Computed values

Formula, Space group, System, Theory, Formation energy with the Fermi level at midgap [eV]
BaMgF4, "Cmc21, orthorhombic", "substitutional Fe impurity at the Mg site (FeMg), in the growth that favours it most", r2SCAN with HSE06 band edges, -0.25